crystal; space group; theory; resistivity × MFP, worst axis [×10⁻¹⁶ Ω m²]
Ca2Rh5Ga2Ge; P4/mbm; r2SCAN meta-GGA; 34.2